DFT results

When the initial complex formed between Ti(OH)I$_{3}$ and H$_{2}$O in the gas phase before protolytic cleavage to Ti(OH)$_{2}$I$_{2}$ and HI (in the singlet electronic state) is calculated with ωB97X-D3(BJ) (remark: a structure keeps a stray imaginary mode), the entropy relative to the separated reactants at 298 K and 1 bar is -138.7 J/(mol K). When the reactant complex of the gas-phase protolysis Pt(CH3)(cod)F + HF → Pt(cod)F2 + CH4 (singlet; cod: 1,5-cyclooctadiene) is calculated with ωB97X-D3(BJ), the entropy relative to the separated reactants at 298 K and 1 bar is -130.5 J/(mol K), the r(F–H) for the extra bond linking the two reactants is 1.48 Å, the Mayer bond order of the extra fluorine–hydrogen bond connecting the two reactant fragments is 0.16 and the Hirshfeld group charge Q of the atoms originating from the first reactant is 0.16 e. When the ReCl$_{5}$···SiHCl$_{3}$ precursor complex on the gas-phase silylation pathway to Re(SiCl$_{3}$)Cl$_{4}$ + HCl (triplet state) is calculated with ωB97X-D3(BJ), the entropy relative to the separated reactants at 298 K and 1 bar is -138.1 J/(mol K), the Hirshfeld group charge Q of the atoms originating from the first reactant is 0.04 e and the spin density summed over the first reactant's atoms is 2.00. We ran ωB97X-D3(BJ) on the reactant complex of the gas-phase protolysis In(CH3)2Cl + HCl → In(CH3)Cl2 + CH4 (singlet) and found that its entropy relative to the separated reactants at 298 K and 1 bar is -125.6 J/(mol K) and its Hirshfeld group charge Q of the atoms originating from the first reactant is -0.08 e. When the post-reaction complex of the abstraction IrCl3 + SiCl3 → IrCl2 + SiCl4 in the gas phase (quartet) is calculated with ωB97X-D3(BJ), the entropy relative to the separated reactants at 298 K and 1 bar is -150.9 J/(mol K), the Hirshfeld group charge Q of the atoms originating from the first reactant is -0.11 e and the spin density summed over the first reactant's atoms is 3.00. When the product complex for the gas-phase ligand-exchange reaction MoOCl$_{4}$ + In(CH$_{3}$)$_{3}$ → MoO(CH$_{3}$)Cl$_{3}$ + In(CH$_{3}$)$_{2}$Cl (in the singlet electronic state) is calculated with ωB97X-D3(BJ), the entropy relative to the separated reactants at 298 K and 1 bar is -178.8 J/(mol K), the r(Cl–In) for the extra bond linking the two reactants is 2.58 Å, the Mayer bond order of the extra chlorine–indium bond connecting the two reactant fragments is 0.40 and the Hirshfeld group charge Q of the atoms originating from the first reactant is -0.16 e. When the product complex of the gas-phase abstraction Ru(EtCp)2 + F → Ru(cyclo[C(CHCH3)CHCHCHCH])(EtCp) + HF (doublet state) is calculated with ωB97X-D3(BJ), the entropy relative to the separated reactants at 298 K and 1 bar is -94.0 J/(mol K), the Hirshfeld group charge Q of the atoms originating from the first reactant is 0.24 e and the spin density summed over the first reactant's atoms is 1.00. We ran ωB97X-D3(BJ) (ωB97X-V for some structures) on the product complex of the gas-phase ligand exchange Mo(N(CH3)2)4 + Al(CH3)3 → Mo(N(CH3)2)3(CH3) + Al(N(CH3)2)(CH3)2 (in the singlet electronic state) (remark: spin-contaminated) and found that its entropy relative to the separated reactants at 298 K and 1 bar is -221.6 J/(mol K). We ran ωB97X-D3(BJ) on the post-reaction complex of the gas-phase protolysis Ni(CH$_{2}$CHCH$_{2}$)$_{2}$ + HI → Ni(CH$_{2}$CHCH$_{2}$)I + CH$_{3}$CHCH$_{2}$ (in the singlet electronic state) and found that its entropy relative to the separated reactants at 298 K and 1 bar is -122.9 J/(mol K) and its Hirshfeld group charge Q of the atoms originating from the first reactant is 0.24 e. When the pre-reactive complex for gas-phase ligand exchange between Mo(CH$_{3}$)Cl$_{3}$ and Al(CH$_{3}$)$_{3}$ to form Mo(CH$_{3}$)$_{2}$Cl$_{2}$ and Al(CH$_{3}$)$_{2}$Cl (triplet state) is calculated with ωB97X-D3(BJ), the entropy relative to the separated reactants at 298 K and 1 bar is -181.4 J/(mol K), the Hirshfeld group charge Q of the atoms originating from the first reactant is 0.16 e and the spin density summed over the first reactant's atoms is 1.92. When an intermediate of the gas-phase ligand exchange Ir(acac)(cod) + AlI3 → Ir(cod)I + Al(acac)I2 (singlet, with both the old and the new bonds; acac: acetylacetonate, cod: 1,5-cyclooctadiene) is calculated with ωB97X-D3(BJ), the entropy relative to the separated reactants at 298 K and 1 bar is -184.4 J/(mol K) and the Hirshfeld group charge Q of the atoms originating from the first reactant is 0.11 e. When an intermediate in the gas-phase ligand-exchange reaction NiCl$_{2}$ + AlH(CH$_{3}$)$_{2}$ → NiHCl + Al(CH$_{3}$)$_{2}$Cl (triplet state, old and new bonds both present) is calculated with ωB97X-D3(BJ), the entropy relative to the separated reactants at 298 K and 1 bar is -142.9 J/(mol K), the r(Ni–Al) for the extra bond linking the two reactants is 2.69 Å, the Mayer bond order of the extra nickel–aluminum bond connecting the two reactant fragments is 0.25, the Hirshfeld group charge Q of the atoms originating from the first reactant is -0.01 e and the spin density summed over the first reactant's atoms is 1.88.